DFT results

Q: What does mBJ give for L21 Fe2TiSi?
A: The computed Eg^dir − Eg (mBJ) is 0.05 eV.